First-principles data

r2SCAN+rVV10 with HSE06 band edges predicts that tetragonal PbTiO₃(100) on top of cubic CuI(110) has a VBM of the film relative to the substrate of -1.38 eV and a CBM of the film relative to the substrate of -1.08 eV.